DFT results

When a free-standing (100) film of 6 cation layers cut from antipolar orthorhombic (Pbca) Hf0.5Zr0.5O2 (indexed on a 10.0 × 5.2 × 5.1 Å cell, Hf and Zr in alternate planes, with 1 × (O replaced by 2 Cl) on each face per 27 Å² cell) is calculated with r2SCAN+rVV10 (remark: not checked against measurements), the surface stress along the cell's 5.06 Å edge (positive if tensile) is -4.21 N/m, the surface stress perpendicular to the cell's 5.06 Å edge (positive if tensile) is -2.13 N/m and the magnitude of the shear surface stress along the cell's 5.06 Å edge is 0.00 N/m.